crystal & space group & system & theory & remark & isotropic ¹⁷O hyperfine coupling a [MHz] & axial ¹⁷O hyperfine coupling b (A∥ = a + 2b) [MHz] & quadrupole coupling eQVzz/h of ¹⁷O [MHz] & net spin on the atom (in its Voronoi cell) [electrons] \\
\hline
HfO2 & Pca2_1 & Si incorporated on the Hf sublattice (Si_Hf), charge -1, spin 1/2, about C1 symmetry, nucleus: O with 3 Hf at 2.08 to 2.14 Å, 2.6 Å from the atom with the most spin & PBEsol on HSE06 geometries & the electron may be partly the host's own & -45.8 & -4.77 & -1.01 & 0.052 \\